First-principles data

[transition-state theory on HSE06-D3(BJ)//r2SCAN+rVV10] adsorbate-free amorphous HfO2, tetrakis(dimethylamido)hafnium adsorbed on a full inhibitor layer of aniline (bound by aniline → C6H6N* + H*; 1.7 per nm²), less one molecule per cell,, 1.19 nm² cell (remark: not checked against measurements; one patch of a glass that a learned potential made; the reference layer relaxed to a lower form; with estimated vibrations): Arrhenius Ea for molecular desorption at 250 °C = 3.23 eV, log10 of the rate coefficient for molecular desorption in s⁻¹ at 150 °C = -15.5, log10 of the rate coefficient for molecular desorption in s⁻¹ at 250 °C = -8.1, log10 of the rate coefficient for molecular desorption in s⁻¹ at 350 °C = -3.2